Calculated properties

We ran r2SCAN on InAl4BN6 in Cm and found that its mean first-shell distance at the N site is 1.888 Å.